First-principles data

Formula	Symmetry	System	Functional	Remark	Result
amorphous indium gallium zinc oxide with an atomic ratio of In:Ga:Zn = 1:1:2	-	O atom (bonded to 2 In and 2 Zn; 3.18 Å from the defect) at interstitial H (charge -1; as a hydroxyl; nearest metals Zn at 2.4 Å, Ga at 2.6 Å, Ga at 2.7 Å, Zn at 3.0 Å and Ga at 3.0 Å)	HSE06 on r2SCAN geometries	such values missed their lab check; a learned potential made the glass; metals trap two of the electrons, and in HSE06 such forms are almost never as stable as charge +1; the sign means little, as η is near 1	¹⁷O quadrupolar coupling constant C_Q 2.00 MHz
isolated neutral Ni–Br diatomic system	-	ΔE = E_pair − ΣE_atom, lowest electronic state identified	scalar-relativistic PBE0	not checked against measurements	interaction energy ΔE_int at 2 Å -3.157 eV
AlN	-	Ruᵢ defect	DD-RSH-CAM	a lower state may be missing; not converged with the cell's size; less sure for a partly filled d or f shell; this method missed its lab check	(-2/-1) defect level above the top of the valence band 5.66 eV; (-2/-1) defect level below the bottom of the conduction band 0.73 eV
CH₂C(C)O/Ru(10-11) adsorption system	-	-	rev-vdW-DF2	-	Bader charge on the adsorbate (net) -1.10 e; ΔΦ_ads at an area of 0.93 nm² per adsorbate -0.25 eV; highest adsorbate normal-mode frequency (harmonic approximation) 3117 1/cm
bare monoclinic HfO2(-111)	-	reaction AlMe3 → AlMe2* + Me* (dissociative adsorption), 1.31 nm² cell	r2SCAN+rVV10	-	change in the cell's outward dipole (with the products adsorbed, from the surface before the step) -0.14 e Å
cubic LuIr₂	Fd-3m	after r2SCAN structural relaxation	r2SCAN + spin-orbit coupling + Boltzmann transport with a constant mean free path	not checked against measurements	relative resistivity change in a transverse magnetic field (orbital effect, averaged over three axes, B times mean free path of 100 T nm) 2.0 %; relative resistivity change in a transverse magnetic field (orbital effect, averaged over three axes, B times mean free path of 1000 T nm) 62 %; longitudinal orbital MR (three-axis average, field × mean free path = 100 T nm) 0.48 %; longitudinal orbital MR (three-axis average, field × mean free path = 1000 T nm) 8.5 %
adsorbed atomic nickel on Ni/Si-terminated NiSi(111)	-	slab area 1.16 × 10⁻¹⁴ cm² per cell	rev-vdW-DF2	-	Φ(θ = 0.9 nm⁻²) 4.92 eV; q_Bader per adsorbate (average, 0.9 nm⁻²) -0.32 e; Φ(θ = 2.6 nm⁻²) 4.92 eV; q_Bader per adsorbate (average, 2.6 nm⁻²) -0.32 e; Φ(θ = 5.2 nm⁻²) 4.71 eV; q_Bader per adsorbate (average, 5.2 nm⁻²) -0.41 e
sinoite (Si₂N₂O)	-	B_{Si}-V_{O} pair, charge 0, spin 1/2, about C1 symmetry, nucleus: O with 2 Si at 1.62 Å, 3.71 Å from the atom with the most spin	HSE06	-	isotropic hyperfine parameter a for ¹⁷O -4.50 MHz; anisotropic part b of the ¹⁷O hyperfine interaction (A∥ = a_iso + 2b) -0.37 MHz; ¹⁷O quadrupole coupling constant -5.34 MHz; EFG asymmetry parameter η 0.07; site spin magnetisation (Voronoi-cell integration) 0.003 electrons; site-projected net spin of p character (PAW sphere) 0.001 electrons